First-principles data

| formula | space group | case | functional | remark | result |
|---|---|---|---|---|---|
| HfB2 | P6/mmm | dissolved Cr, rich limits set by the pure elements or spontaneous vacancies, ignoring other compounds | PBEsol on r2SCAN geometries | not checked against measurements; may not be converged with the cell's size; this route is in doubt | equilibrium E_a for interstitial diffusion from the ground-state site, Hf-rich 8.03 eV; equilibrium E_a for interstitial diffusion from the ground-state site, B-rich 11.27 eV |
| Ta2C | P-3m1 | dissolved Ir, rich limits set by the pure elements or spontaneous vacancies, ignoring other compounds | r²SCAN | not checked against measurements | equilibrium E_a for interstitial diffusion from the ground-state site, Ta-rich 7.10 eV; equilibrium E_a for interstitial diffusion from the ground-state site, C-rich 8.19 eV |
| trigonal Ta₂N | P3̄1m, trigonal | Zn solute, chemical-potential range limited by precipitation of the pure elements or by vacancies forming spontaneously, without other compounds as competing phases | RPBE on r2SCAN geometries | not checked against measurements | equilibrium E_a for interstitial diffusion from the ground-state site, Ta-rich 4.73 eV; equilibrium E_a for interstitial diffusion from the ground-state site, N-rich 5.91 eV |
| cubic TiC | Fm3̄m, cubic | Li solute, chemical-potential range limited by precipitation of the pure elements or by vacancies forming spontaneously, without other compounds as competing phases | r²SCAN | not checked against measurements | equilibrium E_a for interstitial diffusion from the ground-state site, Ti-rich 1.56 eV; equilibrium E_a for interstitial diffusion from the ground-state site, C-rich 1.56 eV |
| Mo3Si | Pm-3n | dissolved Ag, rich limits set by the pure elements or spontaneous vacancies, ignoring other compounds | r²SCAN | not checked against measurements | equilibrium E_a for interstitial diffusion from the ground-state site, Mo-rich 7.90 eV; equilibrium E_a for interstitial diffusion from the ground-state site, Si-rich 6.64 eV |
| hexagonal WC | P6̄m2, hexagonal | Re solute, chemical-potential range limited by precipitation of the pure elements or by vacancies forming spontaneously, without other compounds as competing phases | RPBE on r2SCAN geometries | not checked against measurements | equilibrium E_a for interstitial diffusion from the ground-state site, W-rich 12.78 eV; equilibrium E_a for interstitial diffusion from the ground-state site, C-rich 13.19 eV |
| TaC | Fm-3m | dissolved V, rich limits set by the pure elements or spontaneous vacancies, ignoring other compounds | PBEsol on r2SCAN geometries | not checked against measurements | equilibrium E_a for interstitial diffusion from the ground-state site, Ta-rich 9.05 eV; equilibrium E_a for interstitial diffusion from the ground-state site, C-rich 9.48 eV |
| hexagonal NbSi₂ | P6₂22, hexagonal | Ti solute, chemical-potential range limited by precipitation of the pure elements or by vacancies forming spontaneously, without other compounds as competing phases | r²SCAN | not checked against measurements | equilibrium E_a for interstitial diffusion from the ground-state site, Nb-rich 4.34 eV; equilibrium E_a for interstitial diffusion from the ground-state site, Si-rich 5.95 eV |